{"formula": "β-Si3N4(0001) termination carrying 6.0 NH2 + 6.0 NH per nm²", "case": "N atom (in AlClH2N; bonded to 2 H and Al; accepting an H bond from N, donating an H bond to N) of the adsorbed product of the step N-AlMeCl* + NH3 → N-AlCl(NH2)* + CH4 (earlier: AlMe2Cl monomer binds at N-H and loses Me as CH4), 0.67 nm⁻² coverage", "xc": "PBEsol ΔSCF on r2SCAN+rVV10 geometries", "remark": "its lab check passed, but had no case like this; the product may have lower forms", "core-level N 1s binding energy (from the vacuum level of the adsorbate-free surface, calibrated to one measured line) [eV]": 401.04, "core-level N 1s binding-energy shift (relative to the substrate's own line) [eV]": 0.49}
{"formula": "gaseous tetrakis(isocyanato)silane (Si(NCO)4)", "case": "N atom (bonded to C and Si; one of 4 alike), free gas-phase molecule", "xc": "HSE06 ΔSCF on r2SCAN+rVV10 geometries", "core-level N 1s binding energy (from the vacuum level, calibrated to one measured line) [eV]": 406.07, "core-level N 1s binding-energy shift (relative to N bonded to 3 H in gaseous NH3) [eV]": 0.55}
{"formula": "amorphous HfO2 with 6.7 OH per nm²", "case": "N atom (bonded to 2 C and Sn; one of 2 alike) of intact adsorbed Sn(NMe2)4, coverage 0.84 per nm²", "xc": "r2SCAN ΔSCF on r2SCAN+rVV10 geometries", "remark": "its lab check passed, but had no case like this; one small patch, and a learned potential made the glass; at best metastable, as a reacted form is lower; a bond of the surface opens", "core-level N 1s binding energy (from the vacuum level of the adsorbate-free surface, calibrated to one measured line) [eV]": 402.52}
{"formula": "bare CoSi2(111) slab whose topmost trilayer is Si–Co–Si", "case": "N atom (bonded to 2 C and Si, and to Si of the surface; one of 2 alike) of intact adsorbed SiH2(NEt2)2, 0.91 nm⁻² coverage", "xc": "RPBE ΔSCF on r2SCAN+rVV10 geometries", "remark": "its lab check passed, but had no case like this; partly dissociated, with a bond stretched by over 18%; at best metastable, as a reacted form is lower", "core-level N 1s binding energy (from the Fermi level, calibrated to one measured line) [eV]": 398.48}
{"formula": "amorphous HfO2 between TaN(001) electrodes with 4.8 more O per nm²", "case": "N atom (bonded to 2 Ta at 1.98 to 2.04 Å and 1 Hf at 2.08 Å; 1.2 Å from the defect's centre; 1.5 Å into the amorphous HfO2 from the electrode's outer plane) at an O vacancy (2.0 Å into the amorphous HfO2 from the electrode's outer plane) in a stack", "xc": "PBEsol ΔSCF on r2SCAN geometries", "remark": "atoms' shifts narrowly missed their lab check; one small model of the interface; the stack has a lower, rebuilt form; includes a wider rearrangement of the stack; atoms move off their sites; a lower structure may be missing", "core-level N 1s binding energy (from the Fermi level, calibrated to one measured line) [eV]": 396.43, "core-level N 1s binding-energy shift (relative to the mean line inside the electrode without the defect) [eV]": -1.87, "initial-state part of the N 1s shift (relative to the mean line inside the electrode without the defect) [eV]": -1.92, "final-state (screening) part of the N 1s shift (relative to the mean line inside the electrode without the defect) [eV]": 0.05}
{"formula": "clean Cu(111)", "case": "N atom (in C2H6N; bonded to 2 C, and to 2 Cu of the surface) of the adsorbed product of the step SiMe3(NMe2) → SiMe3* + NMe2*, 1.14 nm⁻² coverage", "xc": "r2SCAN ΔSCF on r2SCAN+rVV10 geometries", "remark": "its lab check passed, but had no case like this; the product may have lower forms", "core-level N 1s binding energy (from the Fermi level, calibrated to one measured line) [eV]": 397.62}
{"formula": "Ir(111) surface with a 1/4 ML (2×2) oxygen overlayer in fcc hollow sites", "case": "N atom (bonded to 3 C, and to Ir of the surface) of intact adsorbed NMe3, 0.98 nm⁻² coverage", "xc": "RPBE ΔSCF on r2SCAN+rVV10 geometries", "remark": "its lab check passed, but had no case like this", "core-level N 1s binding energy (from the Fermi level, calibrated to one measured line) [eV]": 399.85}
{"formula": "hydroxylated (-111) surface of monoclinic ZrO2 with 4.5 bridging OH groups per nm²", "case": "N atom (in C6H18N3O3Zr; bonded to 2 C and Zr, and to Zr of the surface; one of 2 alike) of the adsorbed product of the step O-Zr(NMe2)3* + O3 → O-Zr(NMe2)2(NMeCH2-OOOH)* (earlier: Zr(NMe2)4 binds at O-H and loses NMe2 as HNMe2), 0.75 nm⁻² coverage", "xc": "r2SCAN ΔSCF on r2SCAN+rVV10 geometries", "remark": "its lab check passed, but had no case like this; the product may have lower forms", "core-level N 1s binding energy (from the vacuum level of the adsorbate-free surface, calibrated to one measured line) [eV]": 402.78}
{"formula": "clean TiN(100)", "case": "surface N atom (bonded to 5 Ti, and to Si of the adsorbate; level with the adsorbate-free surface's top heavy atom) beside intact adsorbed SiH4, 0.86 nm⁻² coverage", "xc": "PBEsol ΔSCF on r2SCAN+rVV10 geometries", "remark": "its lab check passed, but had no case like this", "core-level N 1s binding energy (from the Fermi level, calibrated to one measured line) [eV]": 397.68, "core-level N 1s binding-energy shift (relative to the substrate's own line) [eV]": 0.24}
{"formula": "p(2×2) asymmetric-dimer reconstruction of clean Si(100)", "case": "N atom (in C8H24N4Ta; bonded to 2 C and Ta, and to Si of the surface) of reacted Ta(NMe2)5 (split into C6H18N3Ta (on Si) and 2 × C2H6N (on Si)), 0.85 nm⁻² coverage", "xc": "PBEsol ΔSCF on r2SCAN+rVV10 geometries", "remark": "its lab check passed, but had no case like this; other products may be lower", "core-level N 1s binding energy (from the vacuum level of the adsorbate-free surface, calibrated to one measured line) [eV]": 404.13}
{"formula": "bare NiSi(010), in the setting Pnma, whose b is the shortest axis", "case": "N atom (bonded to H and 2 C, and to Si of the surface) of intact adsorbed HNEt2, coverage 0.89 per nm²", "xc": "RPBE ΔSCF on r2SCAN+rVV10 geometries", "remark": "its lab check passed, but had no case like this; the thin slab distorts; the surface is metastable, as it has a lower form", "core-level N 1s binding energy (from the Fermi level, calibrated to one measured line) [eV]": 400.69}
{"formula": "O-covered Mo(110) (0.50 ML, threefold sites, 2×1)", "case": "N atom (in C2H6N; bonded to 2 C, and to 2 Mo of the surface) of the adsorbed product of the step Ti(NMe2)4 → Ti(NMe2)3* + NMe2*, 0.89 nm⁻² coverage", "xc": "RPBE ΔSCF on r2SCAN+rVV10 geometries", "remark": "its lab check passed, but had no case like this; the product may have lower forms", "core-level N 1s binding energy (from the Fermi level, calibrated to one measured line) [eV]": 398.30}
{"formula": "4H-SiC/SiO2 heterostructure formed on the polar faces", "case": "added N atom (bonded to 3 Si at 1.78 to 1.79 Å; 4.0 Å into the 4H-SiC from the interface at the Si face (0001) of 4H-SiC) at a C vacancy with 3 N in place of 3 Si beside it (charge +3; 3.7 Å into the 4H-SiC from the interface at the Si face (0001) of 4H-SiC) in a stack", "xc": "r2SCAN ΔSCF on HSE06 geometries", "remark": "atoms' shifts narrowly missed their lab check; one small model of the interface; includes a wider rearrangement of the stack; atoms move off their sites", "core-level N 1s binding energy (from the valence band maximum of 4H-SiC, calibrated to one measured line) [eV]": 397.17}
{"formula": "AlN(10-10) with one NH2 on each surface Al atom and one H on each surface N atom", "case": "surface N atom (bonded to 3 Al, and to Al of the adsorbate; 1.6 Å below the adsorbate-free surface's top heavy atom) beside the adsorbed product of the step N-H* + N-AlMe2* → (N)2AlMe* + CH4 (earlier: AlMe3 monomer binds at N-H and loses Me as CH4), 1.08 nm⁻² coverage", "xc": "r2SCAN ΔSCF on r2SCAN+rVV10 geometries", "remark": "its lab check passed, but had no case like this; the product may have lower forms", "core-level N 1s binding energy (from the vacuum level of the adsorbate-free surface, calibrated to one measured line) [eV]": 400.99, "core-level N 1s binding-energy shift (relative to the substrate's own line) [eV]": 0.12, "initial-state part of the N 1s shift (relative to the substrate's own line) [eV]": 0.15, "final-state (screening) part of the N 1s shift (relative to the substrate's own line) [eV]": -0.03}
{"formula": "clean (100) facet of the cubic polymorph of TaN (distorted structure)", "case": "N atom (bonded to 2 C and Hf, and to Ta of the surface; one of 3 alike) of intact adsorbed HfCp(NMe2)3, 0.65 nm⁻² coverage", "xc": "PBEsol ΔSCF on r2SCAN+rVV10 geometries", "remark": "its lab check passed, but had no case like this; the thin slab distorts; the surface is metastable, as it has a lower form; the slab is probably too thin, so it may be 0.4 eV off; a bond of the surface opens", "core-level N 1s binding energy (from the Fermi level, calibrated to one measured line) [eV]": 399.09, "core-level N 1s binding-energy shift (relative to the substrate's own line) [eV]": 0.45}
{"formula": "clean RuAl(110)", "case": "N atom (bonded to 2 C and Sn, and to Ru of the surface; one of 2 alike) of intact adsorbed Sn(NMe2)4, 1.00 nm⁻² coverage", "xc": "PBEsol ΔSCF on r2SCAN+rVV10 geometries", "remark": "its lab check passed, but had no case like this; partly dissociated, with a bond stretched by over 18%; at best metastable, as a reacted form is lower", "core-level N 1s binding energy (from the Fermi level, calibrated to one measured line) [eV]": 398.02}